DFT results

[DFT-PBEsol] HfPtSi2 (010) surface (space group Pmn21), d_slab = 5.7 Å: calculated band gap = 0.00 eV